Simulation summary

| Compound | Functional | Calculated band gap of MoTe₂ [eV] | Calculated band gap of WSeS [eV] |
|---|---|---|---|
| 1L-WSeS/1L-MoTe₂ | HSE06 with r²SCAN's spin-orbit shift | 1.37 | 1.90 |